NbTiC2 [P4/mmm] by r2SCAN → electronic density of states near the Fermi level (within about 0.4 eV) 0.297 states/eV per atom
Cu2NiO4 [Imma] by PBE+U → electronic density of states near the Fermi level (within about 0.4 eV) 0.431 states/eV per atom
HfNbCN [P3m1] by PBE → electronic density of states near the Fermi level (within about 0.4 eV) 0.197 states/eV per atom
Si4GeC3 [P-43m] by PBE (remark: doubtful) → electronic density of states near the Fermi level (within about 0.4 eV) 0.113 states/eV per atom
Mg2La12InPb [P1] by PBE → electronic density of states near the Fermi level (within about 0.4 eV) 1.344 states/eV per atom, alloy formation enthalpy from the Cm parent compounds MgLa6In and MgLa6Pb -0.934 meV per atom
VWCN [R3m], O_N defect, 14.3% O by PBEsol → electronic density of states near the Fermi level (within about 0.4 eV) 0.516 states/eV per atom
Ag2ZnSnO4 [P-3m1] by PBE (remark: doubtful: the average over energy may be far from the value at the Fermi level itself, and can even change the other way) → electronic density of states near the Fermi level (within about 0.4 eV) 0.392 states/eV per atom
NbSSe, P substituting for Se in a sheet, 14.3% P by r2SCAN+rVV10 (remark: doubtful: the cells may differ in a second way, such as a distortion that only some of them made, so their differences needn't come from the stated change) → electronic density of states near the Fermi level (within about 0.4 eV) 0.558 states/eV per atom
TlAg3 [Fm-3m] by PBEsol (remark: doubtful) → electronic density of states near the Fermi level (within about 0.4 eV) 0.276 states/eV per atom
MnFeNi [I4mm], neutral Ni_Mn defect, 54-atom cell by r2SCAN → electronic density of states near the Fermi level (within about 0.4 eV) 0.661 states/eV per atom, spin polarisation near the Fermi level 1.09 %, largest local magnetic moment (spin contribution) 3.318 μB
Zr5CN4 [R-3m], Hf_Zr defect (site 3 of 3), 20% Hf by PBEsol → electronic density of states near the Fermi level (within about 0.4 eV) 0.293 states/eV per atom
TiMo [Pm-3m], substitutional vanadium impurity at the molybdenum site, 1 in 16 by PBEsol → electronic density of states near the Fermi level (within about 0.4 eV) 1.465 states/eV per atom, spin polarisation near the Fermi level 0.03 %, net spin magnetisation per cell 0.881 μB, largest local magnetic moment (spin contribution) 0.592 μB
δ-Al3Ni2 [P-3m1], neutral Ni vacancy, 30-atom cell by PBEsol → electronic density of states near the Fermi level (within about 0.4 eV) 0.321 states/eV per atom
Sn3Si5 [R3m] by optB88-vdW → electronic density of states near the Fermi level (within about 0.4 eV) 0.046 states/eV per atom
NbWS4 [P-6m2], neutral V_S defect (next to 3 W), 24-atom cell by PBE → electronic density of states near the Fermi level (within about 0.4 eV) 0.421 states/eV per atom
BiSb3Te6 [Cm] by PBE+D3 (remark: doubtful: the average over energy may be far from the value at the Fermi level itself, and can even change the other way) → electronic density of states near the Fermi level (within about 0.4 eV) 0.097 states/eV per atom